Relaxed structures from a DFT study of the aqueous cleavage of the Ga-As bond of Ga(OH)2(H2O)-AsH2 (a cluster model of GaAs) by acid hydrolysis with H3O⁺; 2 further explicit waters, hydrolysis

They can include metastable forms and fragments. Learned potentials proposed many of the starting structures.

An intermediate (1 As, 1 Ga, 13 H and 6 O atoms, charge +1, singlet), relaxed in B3LYP-D4 in a continuum of water:
21
pbc="F F F"
O 0.184 -0.655 -1.784
Ga 0.473 0.729 -0.61
O -1.093 1.528 -0.057
O 1.251 -0.272 0.867
As 2.234 2.315 -1.264
O -0.457 -1.89 1.723
O -0.637 -3.019 -0.747
O -2.492 -0.085 1.629
H -0.269 -0.372 -2.592
H -0.946 2.411 0.313
H 0.569 -0.961 1.292
H 1.622 0.268 1.586
H 1.868 3.189 -2.42
H 3.517 1.668 -1.678
H -1.253 -1.299 1.783
H 2.632 3.274 -0.187
H -0.597 -2.412 0.89
H -0.382 -2.168 -1.193
H -1.538 -3.206 -1.05
H -2.672 0.393 2.452
H -2.015 0.564 1.047

The products' complex (1 As, 1 Ga, 13 H and 6 O atoms, charge +1, singlet), relaxed in B3LYP-D4 in a continuum of water:
21
pbc="F F F"
O -0.073 -0.507 -0.782
Ga -1.252 0.343 0.558
O -3.029 -0.076 0.386
O -0.359 1.345 1.807
As 2.693 -1.602 0.785
O -0.875 -1.338 1.777
O 0.334 1.362 -2.652
O -1.534 1.929 -0.766
H 0.755 -0.891 -0.398
H -3.295 -0.79 0.983
H 0.199 0.082 -1.54
H -0.31 2.273 1.535
H 3.9 -0.697 0.975
H 3.514 -2.863 0.563
H -1.14 -2.192 1.395
H 0.06 -1.443 2.028
H 0.099 1.187 -3.578
H 2.495 -1.848 2.273
H 1.179 1.839 -2.68
H -0.923 1.922 -1.546
H -2.437 1.964 -1.125
